PbRhLi2 in F-43m; r²SCAN; width of the energy window where the principal components of Re ε differ in sign 0.00 eV; chroma C* 10; lightness index L* 81; CIELAB red–green component 0.00; color coordinate b* 10; minimum ħω_p over polarizations 6.41 eV